| formula | space group | case | theory | remark | result |
|---|---|---|---|---|---|
| Zr3GeN | Cmcm | C substituting for N, 1 in 6 | DFT-HSE06 | - | N(E) within ~0.4 eV of E_F 0.369 states/eV per atom |
| Hf2Ag7Au | Amm2 | - | SOGGA | - | N(E) within ~0.4 eV of E_F 0.503 states/eV per atom; ΔE_mix vs. I4/mmm HfAu4 and I4/mmm HfAg4 15.26 meV atom⁻¹ |
| ScRu2P2 | I4/mmm | neutral Ar interstitial, 25-atom cell, from the pure elements | DFT-HSE06 | doubtful: it includes the strain energy of another functional's geometry | E_f 9.16 eV |
| rhombohedral PtCo2Ir | No. 166 | (10-10) face, 7.6 Å thick film | DFT-r2SCAN | - | N(E) within ~0.2 eV of E_F 0.918 states/eV per atom; spin polarisation in the vicinity of the Fermi level -50.35 %; largest atomic spin magnetic moment 2.223 Bohr magnetons |
| MgGa5 | C2/m | - | HISS | - | N(E) within ~0.4 eV of E_F 0.314 states/eV per atom |
| hexagonal Mn2HfO3 | No. 190 | - | HSE03 | - | atomic volume 11.7 Å³ per atom |
| Mg6TiO8 | Fm-3m | Ga substituting for Mg, 16.7% Ga | rSCAN | - | calculated maximum bandgap in the neighbourhood of the Fermi energy 3.285 eV; calculated ε(lowest unoccupied) − ε(highest occupied) 0.000 eV |
| orthorhombic PtReHf2 | No. 65 | - | DFT-PBEsol | - | atomic volume 17.4 Å³ per atom |
| hexagonal IrLi2Si3 | No. 194 | (10-10) face, 8.6 Å thick film | HSE12 | - | workfunction 3.90 eV |
| orthorhombic AlAg2Sc2 | No. 65 | - | DFT (LDA) | doubtful: it includes the strain energy of another functional's geometry | formation energy from the elements -0.32 eV per atom |
| monoclinic Zn2HgCdTe2Se2 | No. 6 | - | DFT (LDA) | - | formation energy from the elements -0.38 eV per atom |
| orthorhombic Al4AuRu3 | No. 47 | Si at the Al position (Si_Al) (next to 6 Al and 8 Ru), 1 in every 16 substituted | DFT-r2SCAN | - | a-axis lattice constant 3.080 Å; cell parameter along the b axis 4.188 Å; unit-cell parameter c 8.463 Å; mean dopant-site bond length (CN = 14) 2.756 Å; relative change in mean atomic volume -0.663 % |